Calculated properties

According to DFT-r2SCAN, Rh on Si's site in β-Si3N4 (P63/m) has a distance from the Rh atom to its nearest neighbour, N (charge -2) of 2.00 Å, a displacement of the Rh atom from the lattice site (charge -2) of 0.23 Å, a distance from the Rh atom to its nearest neighbour, N (charge -4) of 2.06 Å, a displacement of the Rh atom from the lattice site (charge -4) of 0.71 Å, a distance from the Rh atom to its nearest neighbour, N (charge -5) of 2.04 Å and a displacement of the Rh atom from the lattice site (charge -5) of 0.76 Å.
According to r2SCAN+rVV10, a surface Mo atom (bonded to 2 O and 10 Mo, and to Cl of the adsorbate; 1.1 Å below the adsorbate-free surface's top heavy atom; one of 2 alike) beside the adsorbed product of the step TiCl4 → TiCl3* + Cl* on Mo(110) surface with a 1/2 ML (2×1) oxygen overlayer in threefold sites (coverage 0.89 per nm²) (remark: the product may have lower forms) has a shortest bond length Mo-O of 2.03 Å, a longest bond length Mo-O of 2.07 Å, a shortest bond length Mo-Mo of 2.61 Å, a longest bond length Mo-Mo of 3.18 Å and a bond length Mo-Cl (to the adsorbate) of 2.80 Å.
At the DFT-PBEsol level, wurtzite Al0.75Sc0.25N with Lu on 4.17% of the cation sites (stress-free, one quasi-random Al34Sc12Lu2N48 cell) (remark: not checked against measurements) shows a lattice constant a of 3.251 Å and a lattice constant c of 5.006 Å.
According to DFT-HSE06, a K atom occupying a Ga lattice site (KGa) in GaN (charge -2) has an on-site force constant of K (softest direction) of 10.3 eV/Å², an on-site force constant of K (intermediate direction) of 10.3 eV/Å² and an on-site force constant of K (stiffest direction) of 10.4 eV/Å².
According to PBEsol ΔSCF on r2SCAN+rVV10 geometries, a surface O atom (bonded to H and Ge; level with the surface's top heavy atom; one of 4 alike) of germanium (100) surface (2×1) whose dimers each carry one hydrogen atom and one OH group, with all the groups on the same side of the row has a core-level O 1s binding energy (from the vacuum level, calibrated to one measured line) of 536.06 eV.
At the LC-ωPBE-D3(BJ)/SMD//B3LYP-D4 level, the aqueous etch step in which water breaks the Si-H bond of SiH(SiH3)2-H (cluster model for silicon) with the aid of HF (3 further explicit waters, etchant at 1 mol/L, associative path) (remark: this method missed its lab check; in ωB97M-V/SMD it lies below a neighboring minimum, so is no barrier from that side) shows a Gibbs energy of the second transition state relative to the separated reactants (Si-H breaks and H transfer, 25 °C) of 120.7 kJ/mol.
At the r2SCAN+rVV10//rev-vdW-DF2 level, COOH(ads) → CO(ads) + OH(ads) on Mo3Si(110) with Si termination (remark: the same calculation in rev-vdW-DF2 missed its lab check; the saddle is mainly another motion than the bond's breaking) shows an activation barrier from the adsorbed reactant of 0.71 eV.
At the r2SCAN+rVV10 level, the reaction Ru(EtCp)2 → C14H17Ru* + H* (by C-H scission; Ru(EtCp)2 = bis(ethylcyclopentadienyl)ruthenium) at a full inhibitor layer of pivalic acid (bound by tBuCOOH → C5H9O2* + ½ H2; 3.4 per nm²) on bare Cu(111) (1.48 nm² cell) (remark: an unconfirmed saddle; the inhibitors move aside, over an unknown barrier) shows a Bader charge of the reacting Cu atom at the transition state of 0.19 e, a Bader charge of the reacting C atom at the transition state of -0.16 e and a Bader charge of the reacting H atom at the transition state of -0.14 e.
At the DFT-r2SCAN level, a Zn atom (neighbours O at 1.88, 1.93 and 1.94 Å; nearest metal In at 3.00 Å; 2.14 Å from the defect) at an O vacancy (charge +1; the missing O was bonded to 3 In and 1 Zn; nearest metals In at 2.0 Å, Zn at 2.1 Å, In at 2.2 Å, In at 2.6 Å and Zn at 3.6 Å) in amorphous In-Ga-Zn-O (In:Ga:Zn = 2:1:2) (remark: not checked against measurements; a learned potential made the glass; the isotropic part lacks core polarization; this form is never the stable one in HSE06) shows an isotropic ⁶⁷Zn hyperfine coupling of 14.3 MHz, a principal ⁶⁷Zn hyperfine value (smallest in size) of 10.9 MHz, a principal ⁶⁷Zn hyperfine value (middle in size) of 12.8 MHz and a principal ⁶⁷Zn hyperfine value (largest in size) of 19.3 MHz.
At the r2SCAN+rVV10 level, Br2 adsorbate on the clean (110) surface of tungsten (coverage 0.88 per nm², reacted: split into 2 × Br (on W), 1 Br-Br bond opened) shows a nonlocal dispersion term of the adsorption energy of -0.44 eV.
At the transition-state theory on optB88-vdW//r2SCAN+rVV10 level, the reaction C4H12NOSi* + H* → C4H13NOSi at a full inhibitor layer of bis(dimethylamino)dimethylsilane (bound by SiMe2(NMe2)2 + H* → SiC4H12N* + C2H7N; 2.3 per nm²) on hydroxylated monoclinic ZrO2(-111), with 4.5 bridging OH per nm² (1.33 nm² cell) (remark: r2SCAN+rVV10 missed its lab check on layers' densities and losses) shows a log10 of the net rate per site in s⁻¹, ignoring competing reactions (150 °C) of -7.7, a log10 of the net rate per site in s⁻¹, ignoring competing reactions (250 °C) of -2.3, a log10 of the net rate per site in s⁻¹, ignoring competing reactions (350 °C) of 1.4 and a log10 of the net rate per site in s⁻¹, ignoring competing reactions (450 °C) of 4.0.
At the DFT-r2SCAN level, an O atom (neighbours Ga at 1.80 Å (which has 4 O), Zn at 1.93 Å (4 O), Zn at 1.93 Å (4 O); 2.57 Å from the defect) at an O vacancy holding one H (charge +1; as H on metal; the missing O was bonded to 1 Ga and 2 Zn; nearest metals Ga at 1.6 Å, Zn at 2.0 Å, Zn at 2.1 Å, Zn at 3.4 Å and Ga at 3.6 Å) in amorphous InGaZnO4 of low density (5.24 g/cm³) (remark: such values missed their lab check; a learned potential made the glass) shows a quadrupole coupling C_Q of ¹⁷O of 5.57 MHz and a field-gradient asymmetry η of 0.46.
According to harmonic transition-state theory on RPBE//rev-vdW-DF2, the surface step CCN(ads) → CN(ads) + C(ads) on C54-phase TiSi2(111) with Si termination (remark: the surface itself rearranges) has a log10 of the forward rate constant in s⁻¹ (200 °C) of 3.4, a log10 of the forward rate constant in s⁻¹ (300 °C) of 5.1, a log10 of the forward rate constant in s⁻¹ (400 °C) of 6.4 and a log10 of the backward rate constant in s⁻¹ (300 °C, per site at unit coverages) of 9.1.
At the PBEsol ΔSCF on r2SCAN+rVV10 geometries level, a C atom (bonded to 3 H and Ga; C-Ga 1.99 Å) of intact adsorbed GaMe3 on bare, unpassivated (-111) surface of the monoclinic polymorph of HfO2 (coverage 0.76 per nm²) (remark: its lab check passed, but had no case like this) shows a core-level C 1s binding energy (from the vacuum level of the adsorbate-free surface, calibrated to one measured line) of 288.63 eV.
At the DFT-r2SCAN level, N segregant at the Ti-terminated Ru(0001)/TiN(111) coincidence interface (most stable site, one solute atom per 1.01 nm², matched at 16:13 surface cells, rotated by 13.9°, TiN strained by 0.3% and 0.3%) (remark: an idealized interface, with no sites tried inside the TiN) shows a shortest N-Ru distance from the solute of 1.94 Å, a shortest N-Ti distance from the solute of 2.01 Å, a Bader charge of the N solute of -1.41 e and a Voronoi volume of the N solute of 8.6 Å³.
According to r2SCAN with a full core hole, an O atom (of a hydroxyl; neighbours Ga at 1.96 Å (which has 5 O), In at 2.37 Å (5 O), In at 2.40 Å (6 O); H at 0.976 Å; 0.98 Å from the defect) at interstitial H (charge +1; as a hydroxyl; nearest metals Ga at 2.4 Å, In at 2.6 Å, In at 2.7 Å, In at 3.0 Å and Ga at 3.3 Å) in amorphous In-Ga-Zn-O (In:Ga:Zn = 2:2:1) (remark: such values missed their lab check; a learned potential made the glass; includes a lasting rearrangement of the glass) has a shift of the onset of the O K-edge absorption (relative to the same atom without the defect) of 1.94 eV and a shift of the centroid of the O K-edge absorption (relative to the same atom without the defect) of 0.79 eV.
At the DFT-HSE06 level, a F atom occupying an O lattice site (FO) in ordered PbZr0.5Ti0.5O3 (R3m) (on the 9b site with 1 Ti + 1 Zr neighbours at a mean 2.05 Å, with the pure elements as reservoirs) (remark: not checked against measurements) shows a formation energy with Fermi level in mid gap of -1.41 eV, a most stable charge with Fermi level in mid gap of 1 e, a formation energy with Fermi level at valence band top (charge +1) of -3.37 eV and a formation energy with Fermi level at valence band top (charge 0) of -0.27 eV.
At the r2SCAN with HSE06 band edges level, a Hf atom occupying an Al lattice site (HfAl) in ordered Ga0.125Al0.875N (Cm) (an ordered alloy, on the 4b site with 4 N neighbours at a mean 1.89 Å) (remark: a further charge may be stable; this method missed its lab check) shows a highest stable charge of 1 e and a lowest stable charge of 0.00 e.
At the ωB97M-V/SMD//B3LYP-D4 level, the wet-etch step in which aqueous HF2⁻ breaks the SiH2-Si bond on a Si(100)-like edge of the H-capped Si10 cage (3 further explicit waters, etchant at 1 mol/L, associative path) (remark: this method missed its lab check; rough, as its top isn't a saddle; B3LYP-D4 and ωB97M-V disagree, so the saddle may be misplaced) shows a gas-phase electronic part of the Gibbs energy barrier at 25 °C of -45.4 kJ/mol, a continuum solvation part of the Gibbs energy barrier at 25 °C of 84.0 kJ/mol, a zero-point part of the Gibbs energy barrier at 25 °C of 4.4 kJ/mol, a thermal enthalpy part of the Gibbs energy barrier at 25 °C of 3.6 kJ/mol and an entropic (-TΔS) part of the Gibbs energy barrier at 25 °C of 45.6 kJ/mol.
At the ωB97M-V/SMD//B3LYP-D4 with 12 explicit outer waters and a learned potential's vibrations level, the aqueous conversion of [Pb(C3H4N2)(H2O)3]²⁺ (seesaw, singlet, ligand bound by 1 ring N, protonated at ring N) to [Pb(C3H4N2)(H2O)5]²⁺ (pentagonal pyramidal, singlet, ligand bound by 1 ring N, protonated at ring N) (balanced by liquid water; ligand, in any protonation state: imidazole) (remark: not checked against measurements; unsure by about 10 kJ/mol) shows a standard Gibbs energy change at 25 °C of 28.0 kJ/mol.
According to rev-vdW-DF2//r2SCAN+rVV10, the reaction O-[C3H9Si]* + HfCl4 → O-HfCl3* + [C3H9Si]Cl at a full inhibitor layer of (dimethylamino)trimethylsilane (bound by SiMe3(NMe2) + H* → SiC3H9* + C2H7N; 2.8 per nm²), less one molecule per cell, on amorphous SiO2 with 4.1 OH/nm² (1.45 nm² cell) (remark: not checked against measurements; one patch of a glass that a learned potential made; the slab has a lower form) has a transition-state energy (relative to the separated reactants) of 0.90 eV, an activation barrier (from the adsorbed state) of 1.57 eV, a reaction energy (from the separated reactants to the adsorbed products) of -0.47 eV and a reaction energy (from the separated reactants to the separated products) of -0.12 eV.
At the HSE06-D3(BJ)//r2SCAN+rVV10 level, the reaction HfCl4 → HfCl3* + Cl* at a full inhibitor layer of acetylacetone (enol) (bound by Hacac + OH* → C5H7O2* + H2O; 2.8 per nm²) on Cu2O(100) with 5.6 bridging OH per nm² (a model of copper's native oxide) (1.43 nm² cell) (remark: not checked against measurements; from a constrained structure, not a true saddle; the top may be a constrained point on the way into the layer) shows a transition-state energy (relative to the separated reactants) of 0.00 eV and a shift of the transition-state energy by the inhibitor (inhibited less uninhibited surface, each at its best site) of 1.27 eV.
According to DFT-HSE06, interstitial H near the orthorhombic Hf0.5Zr0.5O2(100)/amorphous SiO2 interface (4.1 Å into the orthorhombic Hf0.5Zr0.5O2 from interface 2, bonded to 1 O at charge +1, bonded to 1 Hf + 2 Zr at charge -1) (remark: one site in one model; shallow levels aren't counted; its depth differs with its charge) has a stable charge with the Fermi level at the VBM of orthorhombic Hf0.5Zr0.5O2 of 1 e and a stable charge with the Fermi level at the CBM of orthorhombic Hf0.5Zr0.5O2 of -1 e.
According to LAK on r2SCAN geometries, an O atom (neighbours Zn at 1.97 Å (which has 4 O), Zn at 2.05 Å (4 O), In at 2.15 Å (4 O), In at 2.21 Å (6 O); 3.51 Å from the defect) at an O vacancy (charge +1; the missing O was bonded to 1 In and 3 Zn; nearest metals In at 1.9 Å, Zn at 2.0 Å, Zn at 2.1 Å, Zn at 2.3 Å and Zn at 3.4 Å) in amorphous In-Zn-O with In:Zn = 1:3 (remark: a learned potential made the glass; it may ionize in a larger cell; this form is never the stable one in HSE06) has a net s spin on the atom (in its PAW sphere) of 0.003 electrons and a net p spin on the atom (in its PAW sphere) of 0.035 electrons.
At the r2SCAN+rVV10 level, the reaction B-N + H2O → B-OH + H-N of one molecule with one B-N bond in amorphous SiBCN with 8% H (modelled as Si28B24N54C8H10) (lowest found in a search over such bonds) (remark: this method missed its lab check on reaction energies; the glass is a bond-switching model; this glass's gap and easiest reactions may be those of defects) shows a reaction energy (from the free gas and the empty glass, negative if favourable) of -2.35 eV.
At the LDA on r2SCAN+rVV10 geometries level, a vacuum-separated Hf0.5Zr0.5O2 (001) slab containing 6 cation planes and constructed from the non-centrosymmetric orthorhombic structure (space group Pca2_1) (polar axis c, Hf and Zr in alternate planes, at +3% biaxial strain, with 1 × (OH⁻ added on the positive face and H⁺ added on the negative face) per 28 Å² cell) (remark: not checked against measurements; sensitive to the arrangement of H) shows a vacuum level at the polarization's positive face minus that at its negative face of 0.72 eV.
According to LAK on r2SCAN geometries, an O atom (bonded to 4 In; 2.22 Å from the defect) at interstitial H (charge -1; as a hydroxyl; nearest metals In at 2.5 Å, In at 2.5 Å, In at 2.6 Å, In at 2.8 Å and In at 2.8 Å) in non-crystalline In2O3 (remark: such values missed their lab check; a learned potential made the glass; it may ionize in a larger cell; metals trap two of the electrons, and in HSE06 such forms are almost never as stable as charge +1; includes a lasting rearrangement of the glass; the sign means little, as η is near 1) has a quadrupole coupling C_Q of ¹⁷O of -1.15 MHz.
According to B2GP-PLYP-D3(BJ)//ωB97X-D3(BJ), the H⁻ + IrHCl2⁺ ion-pair channel of gas-phase IrH2Cl2 under electron impact (remark: not checked against measurements) has a thermochemical threshold energy at 0 K of 11.82 eV.
According to DFT-r2SCAN, MgO (Fm-3m) (in shear on (001) along [110], other stresses relaxed) (remark: not checked against measurements) has an engineering shear strain at the peak stress of 24.5 %.
At the r2SCAN+rVV10 level, an MFM capacitor at 0 V (ferroelectric: tetragonal P4mm BaTiO3 (001), both electrodes: Pt (001)) (25 cation planes thick, ending in TiO2, fcc Pt strained to fit the film, abrupt single-domain model, planes counted from the interface that the polarization points away from) (remark: not checked against measurements) shows an out-of-plane polar cation-anion offset in cation plane 7 of 0.12 Å, an out-of-plane polar cation-anion offset in cation plane 8 of 0.10 Å, an out-of-plane polar cation-anion offset in cation plane 9 of 0.12 Å, an out-of-plane polar cation-anion offset in cation plane 10 of 0.10 Å, an out-of-plane polar cation-anion offset in cation plane 11 of 0.12 Å and an out-of-plane polar cation-anion offset in cation plane 12 of 0.10 Å.
At the DFT-r2SCAN level, interstitial C at the coincidence interface of RuAl(110) with Ta-terminated WC-type TaN(0001) (most stable site, one solute atom per 1.51 nm², matched at 6:10 surface cells, rotated by 24.7°, TaN strained by 1.6% and -0.5%) (remark: an idealized interface, with no sites tried inside the TaN) shows a shortest C-Ru distance from the solute of 1.94 Å, a shortest C-Al distance from the solute of 1.98 Å, a shortest C-Ta distance from the solute of 2.06 Å, a Bader charge of the C solute of -1.75 e and a Voronoi volume of the C solute of 9.5 Å³.
According to transition-state theory on rev-vdW-DF2//r2SCAN+rVV10, SiH4 adsorbed on hydrogen-terminated silicon (110) surface with one H atom on each topmost Si (1.25 nm² cell, gas at 10 Pa) (remark: not checked against measurements) has a log10 of the equilibrium fractional coverage by the intact molecule, ignoring reactions (250 °C) of -8.4.